{"formula": "SnGeSeTe", "sg": "Pmc2₁, #26", "case": "+2% biaxial strain in the (100) plane", "xc": "GW (G₀W₀@PBE)", "computed smallest direct gap [eV]": 1.032}
{"formula": "TiPdSi2", "sg": "Pmmm", "xc": "PBEsol", "remark": "without LO-TO splitting", "highest zone-center phonon [cm-1]": 358}
{"formula": "TiPtNi₂Si₄", "sg": "Pm, #6", "case": "at 5 GPa", "xc": "WC", "remark": "doubtful: the average over energy may be far from the value at the Fermi level itself, and can even change the other way", "density of states within about 0.2 eV of the Fermi level [states/eV per atom]": 0.550}
{"formula": "HfNbS₄", "case": "freestanding sheet, +1% biaxial strain in its plane", "xc": "PBEsol", "work function [eV]": 5.5}
{"formula": "DyCoGa₃", "sg": "Pm3̄m, #221", "xc": "PBE", "lattice constant a [Å]": 6.319}
{"formula": "Sc5Al2N7", "sg": "C2/m", "xc": "PBEsol", "formation energy [eV/atom]": -1.8}
{"formula": "Ti₃W₃Al₂C₄", "sg": "P3̄m1, #164", "xc": "PW91", "density of states within about 0.4 eV of the Fermi level [states/eV per atom]": 0.361}
{"formula": "arsenic triselenide (As₂Se₃)", "case": "freestanding sheet, +1.6% uniaxial strain along a shortest lattice vector", "xc": "PBEsol", "ionization potential [eV]": 5.3}